1. CaMgSn<sub>2</sub>O<sub>6</sub> in R3, #146: vdW-DF-C09 atomic volume 12.5 Å³ per atom